First-principles data

We ran r²SCAN+U, by a search for non-collinear orders on CaMo2O4 (space group Fd-3m) and found that its total magnetization from a noncollinear calculation is 0.00 μB per formula unit. We ran r²SCAN, by a search for non-collinear orders on MnOs (space group P-6m2) and found that its total magnetization from a noncollinear calculation is 0.00 μB per formula unit. We ran r²SCAN+U, by a search for non-collinear orders on hausmannite (Mn3O4) and found that its total magnetization from a noncollinear calculation is 0.00 μB per formula unit. When perovskite YCrO3 is calculated with r²SCAN, by a search for non-collinear orders, the total magnetization from a noncollinear calculation is 0.00 μB per formula unit.